Crystal & Theory & Remark & Result \\
\hline
Fm-3m KCl(110) on R-3m RbYS2(10-14) & r2SCAN+rVV10 & - & work of interfacial separation 0.321 J m-2; minimum interfacial distance 2.94 angstrom; dipole potential step across the interface -0.112 eV \\
zirconium (0001)/yttrium fluoride (001) & r2SCAN+rVV10 & this method failed a lab check: a work of adhesion's change between two substrates & work of separation (WoS) 1.26 J m-2; min(W$_{sep}$, 2γ_metal) 1.26 J m-2; Young's contact angle 111 ° \\
Fm-3m strontium sulfide (100)/Pnma SrCaGe (100) interface & r2SCAN+rVV10 & - & work of interfacial separation 0.652 J m-2; minimum interfacial distance 2.79 angstrom; dipole potential step across the interface -0.111 eV \\
Pm-3m barium stannate (110)/I-42d copper indium diselenide (110) interface & r2SCAN+rVV10 & - & work of interfacial separation 1.29 J m-2; minimum interfacial distance 2.21 angstrom; dipole potential step across the interface -0.449 eV \\